Simulation summary

crystal, symmetry, theory, remark, enthalpy of formation [eV per atom], lab value
wurtzite HgSe, P63mc, SCAN+rVV10, -, -0.2, "HgSe (sphalerite, F-43m): formation enthalpy -58.6 kJ/mol"
tetragonal CaAl2Se4, "I422, #97", PET-OMat-S+D3(BJ) (machine-learned potential), -, -1.2, -
cubic Sc4P3S, "Pm-3m, #221", DFT-PBEsol, -, -1.7, -
trigonal HfV3C2N2, "P3m1, #156", DFT-PBEsol, -, -0.7, -
orthorhombic TiW2Ru, "Immm, #71", AM05, -, -0.2, -
orthorhombic ordered Ge0.2Si0.8C, "Imm2, #44", PET-OMAD-S (machine-learned potential), -, -0.1, -
tetragonal Pt5SiAs, "P4/mmm, #123", DFT (LDA), -, -0.3, -
tetragonal Tl2PtBr2Cl4, "I4/mmm, #139", PET-OMAD-S (machine-learned potential), -, -0.8, -
hexagonal KBC, "P-6m2, #187", PET-OMat-S (machine-learned potential), -, 0.2, -
tetragonal AgLaCoAl2, "P4/mmm, #123", DFT-r2SCAN, -, -0.2, -
tetragonal ScGeTe, "P4/nmm, #129", PET-MAD-S 1.6 (machine-learned potential), -, -0.9, -
YAgTe2, P-3m1, r2SCAN+D3(BJ)-ATM, -, -1.1, -
tetragonal MoGaAs, "P4/nmm, #129", DFT (LDA), -, -0.3, -
cubic CdRh2Al, "Fm-3m, #225", DFT-r2SCAN, -, -0.6, -
orthorhombic AuAsS, "Pnma, #62", DFT-r2SCAN, -, 0.0, -
triclinic Zn2GeSiSb3P, "P1, #1", optB88-vdW, doubtful: it includes the strain energy of another functional's geometry, 0.0, -
MgLaCuP2, P3m1, DFT (LDA), -, -0.9, -
cubic ordered TaW0.5Mo0.5, "Fm-3m, #225", DFT-HSE06, -, -0.1, -
monoclinic CoAlSi, "P21/m, #11", MACE-MPA-0 (machine-learned potential), -, -0.5, -
MgTiAuCu, F-43m, PET-MAD-S 1.6 (machine-learned potential), -, -0.3, -
cubic Pb2AlTaO6, "Fm-3m, #225", DFT (LDA), doubtful: it includes the strain energy of another functional's geometry, -2.6, -
orthorhombic Hg3ZnS2Te2, "Amm2, #38", WC, -, -0.2, -
monoclinic CdCu2SnTe3Se, "Cm, #8", DFT (LDA), doubtful: it includes the strain energy of another functional's geometry, -0.2, -
Pb3Ge2S3Se2, R3m, OFR2, -, -0.4, -
monoclinic CaSnP2O8, "C2/m, #12", DFT-PBEsol, -, -2.4, -
TiZrGe2As2, P4mm, OFR2, -, -0.7, -
trigonal NbVW, "P-3m1, #164", DFT-HSE06, -, 0.0, -
tetragonal TaRu3AlZn, "I4/mmm, #139", DFT-HSE06, -, -0.6, -
PbGe2Si5, I-42m, DFT-r2SCAN, -, 0.1, -
tetragonal Zr2Ni2AlSb, "I-42d, #122", DFT-HSE06, -, -0.8, -
cubic Pb7SnTe8, "Fm-3m, #225", DFT (LDA), doubtful: it includes the strain energy of another functional's geometry, -0.3, -
KZn4P3, R-3m, BLYP, doubtful: it includes the strain energy of another functional's geometry, -0.3, -